Computed values

Formula  Symmetry  System  Functional  Remark  Surface formation energy [J/m^2]
(010) BaSeS surface  Cc  9.9 Å film  PBE+D3  doubtful: it includes the strain energy of another functional's geometry  0.66
ZnSiN2  R3m  (11-20) surface, 9.3 Å film  r²SCAN  doubtful: it includes the strain energy of another functional's geometry  1.19
(010) CoCuGeSi surface  Pmc21  5.7 Å film  PBEsol  -  1.69
(10-10) C14 HfCr2 surface  -  13.0 Å film  r²SCAN+rVV10  doubtful: it includes the strain energy of another functional's geometry  3.13
(100) InGa2PAs2 surface  I-4m2  8.1 Å film  PET-OMat-S (machine-learned potential)  -  0.52
(001) WGeSi surface  Cmcm  11.6 Å film  WC  doubtful: it includes the strain energy of another functional's geometry  2.16
(001) orthorhombic NaTaO3 surface  Pnma  11.1 Å film  PET-OMAD-S (machine-learned potential)  -  1.11
(010) PtCuSn2 surface  Pnnm  10.5 Å film  PBE  doubtful: it includes the strain energy of another functional's geometry  0.89
(010) InGaAlAs3 surface  Imm2  4.2 Å film  RPBE  doubtful: it includes the strain energy of another functional's geometry  0.35
(111) Al3Ni surface  Pm-3m  8.9 Å film  r²SCAN+rVV10  doubtful: it includes the strain energy of another functional's geometry  0.93
Pt2Mo-type MoNi2  Immm  (110) surface, 10.5 Å film  PBEsol  -  2.58
(001) MnP-type NiSi surface  Pnma  13.8 Å film  PET-OMAD-S (machine-learned potential)  -  1.98